First-principles data

| compound | case | method | remark | average O 1s binding energy shift of 24 sites with respect to the O average in the defect-free film [eV] | O 1s BE shift vs. the defect-free film's O mean (lowest of 24 sites) [eV] | highest O 1s core-level shift among 24 sites, relative to the mean O 1s binding energy of the defect-free film [eV] | ΔEB(O 1s) averaged over the 3 sites with a first coordination shell of 1 Ga and 2 Zn, measured from the mean O value in the film without defects [eV] | ΔEB(O 1s) averaged over the 3 sites with a first coordination shell of 2 In and 1 Ga, measured from the mean O value in the film without defects [eV] | ΔEB(O 1s) relative to the O average in the defect-free film (mean of the 3 sites coordinated to 2 In, 1 Ga and 1 Zn) [eV] |
|---|---|---|---|---|---|---|---|---|---|
| amorphous phase of InGaZnO₄ (270 K/ps quench) | O atom (of those within 4 Å) whose 1s level changes most at an O vacancy holding one H (charge +1) | HSE06 ΔSCF on r2SCAN geometries | not checked against measurements; a learned potential made the glass; without the cell's charged background, about 0.2 eV higher per unit of positive charge; some sites include a lasting rearrangement of the glass | 0.13 | -0.79 | 0.76 | -0.32 | 0.37 | 0.28 |